compound  space group  case  functional  result  measured
PbHgCs2  Cmcm  -  DFT-HSE06  theoretical VBM–CBM gap 0.71 eV  -
FeVO3  Pna21  -  r²SCAN+U  ΔHf -2.09 eV per atom  -
Al2CdLi2Te5  P3m1  -  HSEsol  volume 28.3 Å3/atom  -
NiCsO2  Ima2  -  r²SCAN+rVV10  net spin moment 0.00 μ_B/atom  -
Co3U2Si5  Ibam  -  DFT-r2SCAN  ΔHf -0.57 eV per atom  -
UGd2O5  R-3m  -  DFT-r2SCAN  net spin moment 0.00 μ_B/atom  -
ordered K0.5Na0.5Cl  I41/amd  -  DD-RSH-CAM  theoretical DD-RSH-CAM Eg(min. direct) − Eg(fundamental) 0.00 eV  -
CoNaN  Cmcm  -  DFT-r2SCAN  largest atomic magnetic moment 2.04 Bohr magnetons; magnetisation μ0M 0.00 T; magnetic energy difference ΔE = E_other − EFM (lowest-energy other order) -72 meV per magnetic atom  -
NaFe2P2  I4/mmm  -  DFT-r2SCAN  ΔHf -0.41 eV per atom  -
Ni5Y  F-43m  non-spin-polarized  DFT-PBE  density ρ 7.91 g/cm^3; cohesion energy 4.87 eV per atom; total density of states (TDOS) at EF 1.55 per eV per atom  Ni5Y (CaCu5 type, P6/mmm): density = 7.76 g/cm³ (X-ray density from lattice constants)
Fe2Ni3SiO8  R-3m  -  DFT-r2SCAN  net spin moment 0.29 μ_B/atom  -
beryllium diphosphate  C2  -  Slack's formula on r²SCAN+rVV10's elastic constants  κL (Slack, 300 K) 16.7 W/m-K  -